Computed values

* Cd2Ir2O7 in Fd-3m: DFT-r2SCAN elongation of the Wulff polyhedron 1, flatness of the equilibrium crystal shape 1, weighted surface energy γ̄ (Wulff shape) 1.383 J m-2, formation energy of a 5 nm nanoparticle -0.911 eV per atom
* AgCdInS₃ in Cm: DD-r2SCANH with spin-orbit coupling calculated bandgap energy 1.53 eV
* ordered Ge₀.₅Si₀.₅S₂ in P2₁/c, (100)-oriented surface: DFT-r2SCAN surface energy σ 0.03 J m-2
* CoNb₄Si in P4/mcc, (110)-oriented surface: DFT-r2SCAN r2SCAN molecular adsorption energy of N₂ -3.06 eV
* Ti2CuIn in P4/mmm: r2SCAN+rVV10 net magnetization 0.00 μ_B/atom
* As₄CdIn₂Sn in I4̄2m: r2SCAN+rVV10 cell volume per atom 28.1 Å³ per atom
* HfO₆Ti₂ in C2/m: HSE06 with spin-orbit coupling calculated bandgap energy 4.69 eV
* Mg₁₆Te₁₅ in I4̄3m, spin-restricted: r2SCAN+rVV10 crystal density 3.73 g/cc, E_coh 3.09 eV per atom